Simulation summary

* Ga10 S8 Se12 Zn5 (I-4): r2SCAN+rVV10 formation enthalpy -0.80 eV atom⁻¹
* Ag18 F16 I4 O1 Tc1 (P2/m): DFT (r2SCAN) formation enthalpy -1.03 eV atom⁻¹